DFT results

Crystal & Case & Functional & Remark & log₁₀(p/bar) of the gas at 25 °C & log₁₀(p/bar) of the gas at 100 °C & log₁₀(p/bar) of the gas at 400 °C \\
\hline
excess nitrogen atom in a-Ta$_{50}$C$_{25}$N$_{25}$ & in equilibrium with ideal N$_2$(g), most favorable site 50% filled, mean across cells & PBEsol on rescaled r²SCAN geometries & not checked against measurements; a most stable site has a host atom moved to another place, and a lower one may have been missed; a cell of the glass isn't fully settled; a learned potential made the glass & -60.9 & -46.8 & -21.9 \\
excess sulfur atom in a-Ta$_4$N$_5$ & mean over configurations, site fraction ½ on the most stable site, ideal triplet S$_2$ gas reservoir & r2SCAN meta-GGA & not checked against measurements; a most stable site has a host atom moved to another place, and a lower one may have been missed; a site's energy may be too low, if the glass itself settled; a learned potential made the glass & -55.3 & -42.1 & -19.0 \\